At the r2SCAN level, La₃Pt₂Ge₂ (Immm) shows an average volume per atom of 25.5 Å3/atom.
At the r2SCAN level, ordered Ti₂Mo₀.₅W₀.₅P₂ (P4/m) shows an average volume per atom of 14.1 Å3/atom.
At the EAM (force field) level, Ag3Cu (R-3m) shows an average volume per atom of 15.8 Å3/atom.
At the r²SCAN+SOC level, Ca₃Pd₂Ag (P4/mmm) shows an average volume per atom of 22.7 Å3/atom.